Simulation summary

Within r2SCAN+rVV10 on r2SCAN geometries, the recoil ejection of O from the surface of bare rutile TiO2(110) (kick 50° from the outward normal at a random open azimuth to the O atom, which has 2 O-Ti bonds to the surface and is outermost, 1.15 nm² cell at 0 K) (remark: not checked against measurements) is found to have an unrelaxed removal energy of neutral O (all atoms fixed) of 8.27 eV. Within r2SCAN molecular dynamics, one impact of a neutral 50 eV Ar atom on ML MoS2 (target at 0 K, bombarded at 55° to the normal, line of incidence 1.18 and 1.53 Å from two S atoms in the top surface plane, depth zero at the highest host atom, negative on the vacuum side) (remark: one trajectory, not a mean) is found to have a projectile kinetic energy at 26.5 fs of 36.99 eV, a projectile kinetic energy at 27.5 fs of 35.82 eV, a projectile kinetic energy at 41.7 fs of 29.66 eV, a projectile kinetic energy at 58.2 fs of 29.91 eV, a projectile kinetic energy at 80 fs of 30.54 eV and a projectile kinetic energy at 96 fs of 30.66 eV. HO2⁻ (O-O intact) cleavage of the Ti-N bond of TiF3-NHTi(OH)3 in aqueous solution, a cluster model of the oxidised surface of Ti nitride (3 extra explicit H2O, [etchant] = 1 M, incoming ligand coordinates to the metal first) was studied in PBE0-D3(BJ)/SMD//B3LYP-D4 (remark: this method missed its lab check; the metal has fewer neighbors than in many solids, so may react far more easily than its film; the metal may hold too few waters; ωB97M-V's barriers on metals are below measured ones; forms with a further bridge, which can be much lower, were left out), where its ΔG‡ at 25 °C (maximum rise in G from the reactants or any prior minimum) equals 30.6 kJ mol⁻¹ and its log₁₀(k_TST/s⁻¹) per bond (25 °C, [etchant] = 1 M) equals 7.4. Within DFT (r2SCAN), Mo diffusion along the Σ3 (111)[1-10] symmetric tilt grain boundary in fcc Ir (remark: this method missed its lab check) is found to have a Mo_Ir–V_Ir pair migration barrier along [1-10] of 2.68 eV and a Mo_Ir–V_Ir pair migration barrier along [11-2] of 2.68 eV. CoCl adsorbed on Al/Co-terminated CoAl(110) precovered with 6.6 CH3 per nm² (0.91 nm² cell) was studied in rev-vdW-DF2, where its q_Bader(ads) equals -0.93 e, its adsorption-induced work function shift Δφ equals 0.10 eV and its largest harmonic frequency of the adsorbed species equals 352 cm⁻¹. A gain peak (mostly the N-H stretch of NH bonded to three Al) in the infrared difference spectrum (after less before, reacting groups only, field normal to the surface, 20 cm-1 line width) of the step N-H* + N-Hf(NH2)3* → (N)2Hf(NH2)2* + NH3 (earlier: HfCl4 binds at N-H and loses Cl as HCl, then NH3 replaces the grafted group's Cl with NH2, releasing HCl (three times)) on AlN(10-10), with one NH2 on each top Al and one H on each top N (0.9 nm² cell) was studied in r2SCAN+rVV10 (remark: not checked against measurements; the product may have lower forms), where its ΔI_IR gained per cell (equal-height single line) equals 9.1 km/mol. the reaction SiH2(CH3)2* → SiH(CH3)2* + H* on Ni(111) was studied in RPBE//rev-vdW-DF2 (remark: not checked against measurements), where its reaction energy for separately adsorbed reactants and products equals -1.24 eV. a Ga vacancy near the interface of Al2SiO5 on GaN(0001) (3.5 Å into the GaN from interface 1, the Ga face, (0001), of GaN against Al2SiO5) was studied in HISS (remark: one site in one model; a metastable level in HSE06; includes a wider rearrangement of the stack; the same calculation in HSE06 missed its lab check), where its +1/0 trap level above the GaN valence band edge equals 2.52 eV. An O atom (neighbours Ga at 1.83 Å (which has 4 O), Zn at 1.96 Å (4 O), Zn at 2.10 Å (5 O), Zn at 2.19 Å (3 O); 2.8 Å from the defect) at interstitial H (charge -1; as H on metal; nearest metals Zn at 1.6 Å, Zn at 1.6 Å, Ga at 2.7 Å, Ga at 3.0 Å and Ga at 3.4 Å) in amorphous gallium zinc oxide with an atomic Ga:Zn ratio of 1:1 was studied in HSE06 on r2SCAN geometries (remark: such values missed their lab check; a learned potential made the glass; usually not the lowest form at this charge; includes a lasting rearrangement of the glass), where its ¹⁷O quadrupole coupling C_Q (eQV_zz/h) equals 2.55 MHz and its η_Q equals 0.61. A W(Mg) center in MgZnSe2 (space group P-4m2) (ordered phase of the alloy) was studied in r2SCAN+rVV10 (remark: this charge state isn't settled), where its nearest-neighbour distance d_NN of W (neighbour: Se), charge 0 equals 2.50 angstrom, its W off-site displacement, q = 0 equals 0.17 angstrom, its nearest-neighbour distance d_NN of W (neighbour: Se), charge -1 equals 2.51 angstrom and its W off-site displacement, q = -1 equals 0.54 angstrom. Within PBEsol on HSE06 geometries, the C(O)–Ca(Al) center in alpha-aluminum oxide (Q = -1, S = 1, ~C1) is found to have a total spin-up minus spin-down population of the Al atoms of 0.14 electrons, a total spin-up minus spin-down population of the C atoms of 1.42 electrons, a total spin-up minus spin-down population of the Ca atoms of 0.06 electrons and a total spin-up minus spin-down population of the O atoms of 0.38 electrons. Within r2SCAN+rVV10, the band of the bend of OH bonded to Ga and In (the highest in wavenumber of 3 such; one mode per cell) at the reacting site before the step O-H* + O-AlMe2* → (O)2AlMe* + CH4 (earlier: AlMe3 monomer binds at O-H and loses Me as CH4) on amorphous InGaZnO4 with 6.9 OH/nm² (lateral cell size 1.2 nm²) (remark: not checked against measurements; one small patch, and a learned potential made the glass; noisy force constants) is found to have an out-of-plane IR intensity per cell of 6.0 km/mol.